Computed values

| Compound | Symmetry | Method | Result |
|---|---|---|---|
| scandium phosphate | P63mc, no. 186 | r2SCAN | formation energy -3.01 eV per atom |
| La2W2Si2C | C2/m | r2SCAN | (ρλ)_max (worst transport axis) 44.6 ×10⁻¹⁶ Ω m² |
| AcPdI | R-3m | r2SCAN+rVV10 | occupation n_4d per Pd atom 9.3; palladium 4d band centre (filled states only, valence band top at zero) -2.90 eV; occupation n_6d per Ac atom 1.9; occupation n_5f per Ac atom 0.3; actinium 5f band centre (filled states only, valence band top at zero) -2.85 eV; occupation n_5p per I atom 5.2 |
| YCuGa3 | I4mm, no. 107 | r2SCAN | Bader partial charge averaged over Y sites 1.67 e; Bader partial charge averaged over Cu sites -0.68 e; Bader partial charge averaged over Ga sites -0.33 e |
| MgScO(BO3) | Pmc21 | r2SCAN | occupation n_3d per Sc atom 1.2; scandium 3d band centre (filled states only, valence band top at zero) -2.83 eV; occupation n_2p per B atom 1.0; boron 2p band centre (filled states only, valence band top at zero) -4.77 eV; occupation n_2p per O atom 5.1; oxygen 2p band centre (filled states only, valence band top at zero) -2.68 eV |
| Bi2AsS | R-3m, no. 166 | r2SCAN+rVV10 | density of electronic states at εF 0.46 per eV per atom |
| CaScSn | P4/nmm, no. 129 | r2SCAN | L* value 72; CIELAB a* (+ red, − green) -2; CIELAB b* 0.00; C* 2 |
| C13H11N7O3 | P2/c | r2SCAN+rVV10 | Bader partial charge averaged over C sites 0.68 e; Bader partial charge averaged over H sites 0.23 e; Bader partial charge averaged over O sites -1.25 e; Bader partial charge averaged over N sites -1.09 e |
| C8H15ClN2O | P-1, no. 2 | r2SCAN+rVV10 | electron effective mass 6.30 m_0 |
| HgCr2(P2O7)2 | P-1, no. 2 | r2SCAN+U | net spin moment 0.00 μB/atom |
| Ti3Rh2Cu | Cmmm, no. 65 | r2SCAN | plasma energy ħω_p 3.94 eV; vF,rms 3.51 ×10⁵ m/s; electrical resistivity times electron MFP 11.6 ×10⁻¹⁶ Ω m²; ωp,min 3.27 eV; maximum plasma energy ħω_p 4.55 eV; ρ0λ along the best axis 8.92 ×10⁻¹⁶ Ω m² |
| Ta4CuB | P4/mcc | r2SCAN | Re(ε) at 633 nm -0.03; ε2 at 633 nm 25 |